* zinc-blende GeSi in F-43m, Al on Si's site: HSE nearest-neighbor Al-Ge distance (charge state 0) 2.42 Å, off-center distance of the Al dopant, charge state 0 0.01 Å